DFT results

a 6-atom Ru cluster on bare β-Si3N4(0001), lowest form found, unreacted with the surface | PBEsol (remark: the same calculation in r2SCAN+rVV10 missed its lab check; the surface is metastable, as it has a lower form) | cluster binding energy per atom vs. separated adatoms on the surface (positive = bound) 0.23 eV | detachment energy of one atom to an isolated adatom 0.28 eV | E_form per atom (vs. bulk metal) 1.41 eV | mean adsorption energy per atom relative to free atoms (positive = exothermic) 6.36 eV | reaction energy for dissociation into adsorbed fragments of 4 and 2 atoms -0.29 eV | reaction energy for dissociation into adsorbed fragments of 3 and 3 atoms -1.21 eV
gaseous Si(NH2)3, name: triamidosilicon | binary-encounter-Bethe (BEB) theory on Hartree-Fock orbitals with an ωB97M-V threshold (remark: not checked against measurements) | total electron impact ionisation cross-section at 8 eV 0.254 Å² | total electron impact ionisation cross-section at 10 eV 0.616 Å² | total electron impact ionisation cross-section at 12 eV 1.11 Å² | total electron impact ionisation cross-section at 15 eV 2.24 Å² | total electron impact ionisation cross-section at 20 eV 4.37 Å² | total electron impact ionisation cross-section at 30 eV 7.64 Å²
MoOCl₂⁻ formation by electron attachment to gas-phase MoO₂Cl₂ with loss of a neutral oxygen atom | PBE0-D3(BJ)//ωB97X-D3(BJ) (remark: not checked against measurements) | thermochemical threshold at 0 K 3.89 eV
OH overlayer on δ-Ni₂Si(100) with Ni termination (Miller indices for b < a < c), 1.05 nm² surface supercell | RPBE//rev-vdW-DF2 (remark: not checked against measurements; the surface itself rearranges) | ΔEf per adsorbate at 7.6 nm^-2 vs. H₂O(g) and H₂(g), mean -0.11 eV | ΔEf per adsorbate at 9.6 nm^-2 vs. H₂O(g) and H₂(g), mean -0.03 eV | ΔEf per adsorbate at 11.5 nm^-2 vs. H₂O(g) and H₂(g), mean 0.05 eV | ΔEf per adsorbate at 13.4 nm^-2 vs. H₂O(g) and H₂(g), mean 0.28 eV
the gas-phase dissociative electron attachment e⁻ + SnMeF3 → SnF3 + CH3⁻ | PBE0-D3(BJ)//ωB97X-D3(BJ) (remark: not checked against measurements) | thermochemical threshold at 0 K 3.03 eV
the gas-phase dissociative electron attachment e⁻ + Nb(NtBu)F3 → Nb(NtBu)F2 + F⁻ | B2GP-PLYP-D3(BJ)//ωB97X-D3(BJ) (remark: not checked against measurements) | thermochemical threshold at 0 K 2.86 eV
F adsorbed on clean TiN(100), coverage 22.4 nm⁻², surface unit cell of 0.71 nm² | r2SCAN+rVV10 (remark: a rebuilt layer, which a real surface needn't reach; from a provisional projection; the slab may be too thin) | ICOHP before modification, averaged over the intact back bonds between N and lifted surface Ti bound to 1 added F -3.09 eV | mean ICOHP per surviving Ti–N back bond on the modified surface (lifted surface Ti bonded to 1 of the added F atoms) -3.02 eV
amorphous InGaZnO₄ (a-InGaZnO₄), Ga atom (bonded to 4 O; 3.19 Å from the defect) at an O vacancy holding one H (charge -1; as H on metal; the missing O was bonded to 3 In and 1 Zn; nearest metals Zn at 1.6 Å, In at 1.9 Å, In at 2.4 Å, In at 2.4 Å and Ga at 3.5 Å) | LAK on r2SCAN geometries (remark: such values missed their lab check; a learned potential made the glass; metals trap two of the electrons, and in HSE06 such forms are almost never as stable as charge +1) | ⁷¹Ga quadrupole coupling constant (C_Q) -13.5 MHz
HCl adsorbate on the NiAl(110) slab with mixed Al–Ni termination and a pre-existing Cl adlayer of 8.5 atoms/nm², 0.94 nm² surface supercell | rev-vdW-DF2 | total net Bader charge summed over the adsorbate atoms -0.01 e | adsorbate-induced work function change 0.38 eV | highest harmonic wavenumber of the adsorbate 2764 1/cm
the reaction Ru(Cp)* + H* → Ru* + CpH* on Ru(0001) | r2SCAN+rVV10//rev-vdW-DF2 (remark: this method puts whole depositions too far uphill) | ΔEr (each adsorbed species calculated separately) 0.68 eV
gaseous TaF5 | PBE0-D3(BJ) | molecular dipole 0.01 D | E(HOMO) -12.26 eV | calculated HOMO-LUMO separation 9.85 eV | E_ZPE 29.5 kJ mol⁻¹ | absolute entropy at 298 K (standard state) 350 J/(mol K) | harmonic wavenumber of the most intense infrared absorption 715 1/cm
gas-phase dissociative ionization e⁻ + Te(OEt)2 → Te(OEt) + OEt⁺ (rearranged) + 2 e⁻ | PBE0-D3(BJ)//ωB97X-D3(BJ) (remark: not checked against measurements) | thermochemical threshold at 0 K 8.61 eV